Mn diffusion along the Σ3 (111)[1-10] symmetric tilt grain boundary in fcc Cu / PBEsol (remark: the same calculation in r2SCAN missed its lab check) / vacancy-mediated migration barrier of substitutional Mn on Cu sites along [1-10], as an Mn–vacancy pair: 0.75 eV / vacancy-mediated migration barrier of substitutional Mn on Cu sites along [11-2], as an Mn–vacancy pair: 0.75 eV